Calculated properties

formula & case & method & remark & Fermi level above the amorphous In$_{3}$GaZn$_{2}$O$_{8}$ VBM at which charge states +1 and 0 have equal formation energy [eV] \\
\hline
Ga on Hf's site near the interface of amorphous HfO2 on amorphous In3GaZn2O8 & 1.2 Å into the amorphous HfO2 from interface 2, at a site bonded to 6 O & r2SCAN & one site in one model; a metastable level in HSE06; involves a charge at which the stack's own anions bond to each other; the same calculation in HSE06 missed its lab check & 0.96 \\